Calculated properties

Y$_3$MgIr$_2$ (space group No. 123), 193Ir nuclear gamma resonance (NGR) spectrum; r²SCAN; nuclear quadrupole splitting of Ir: -0.78 mm/s; Ir-site V$_{zz}$: -5.07 ×10²¹ V/m²; EFG asymmetry (Ir): 0.00
ferroelectric RbH2PO4 (space group Fdd2); r²SCAN; one-dimensional r.m.s. amplitude of vibration of rubidium atoms at 298 K: 0.147 Å; one-dimensional r.m.s. amplitude of vibration of hydrogen atoms at 298 K: 0.168 Å; one-dimensional r.m.s. amplitude of vibration of phosphorus atoms at 298 K: 0.120 Å; one-dimensional r.m.s. amplitude of vibration of oxygen atoms at 298 K: 0.143 Å
Ca$_5$Ir (space group No. 62), 193Ir nuclear gamma resonance (NGR) spectrum; r²SCAN; nuclear quadrupole splitting of Ir: 0.91 mm/s; Ir-site V$_{zz}$: 5.85 ×10²¹ V/m²; EFG asymmetry (Ir): 0.17
La$_5$GeBi$_2$ (space group No. 55); r2SCAN+rVV10; magnitude of e²qQ/h at the Bi site: 124 MHz; maximum bismuth nuclear quadrupole resonance (NQR) frequency: 20.5 MHz
CuNbO$_3$ (space group No. 14), titanium substitutional on niobium; r2SCAN with HSE06 band edges (remark: further charges may be stable); E(0/−1) - E$_{VBM}$: 0.94 eV; E$_{CBM}$ - E(0/−1): 0.87 eV
film of Bi$_4$Si$_3$O$_{12}$(100) on hexagonal CdSe(11$\bar{2}$0); r2SCAN+rVV10 with HSE06 band edges (remark: this method missed its lab check); conduction band offset (film relative to the substrate): 1.29 eV
tetragonal Cs₂OsI₂Cl₄ (space group I4/mmm); r2SCAN+rVV10; EFG asymmetry (Cl): 0.28; maximum chlorine nuclear quadrupole resonance (NQR) frequency: 17.2 MHz
orthorhombic VWPt₂ (space group Cmmm); r²SCAN; V-site V$_{zz}$: -0.38 ×10²¹ V/m²; EFG asymmetry (V): 0.12; magnitude of e²qQ/h at the V site: 0.475 MHz; maximum vanadium nuclear quadrupole resonance (NQR) frequency: 0.102 MHz; EFG asymmetry (W): 0.06
1T-TaSe$_2$–monolayer BiOCl interface; r2SCAN+rVV10; change in E$_{vac}$ after adding the 2D layer: -0.005 eV
scheelite lanthanum orthoniobate; r2SCAN with HSE06 band edges; depth of the n-type pinning level below E$_C$: 0.77 eV
Ba$_2$AuIn (space group No. 123); r²SCAN; Au-site V$_{zz}$: -4.75 ×10²¹ V/m²; EFG asymmetry (Au): 0.00
ZnO (zinc monoxide) (space group No. 156); r²SCAN; effective mass of the hole polaron: 3.2 m_0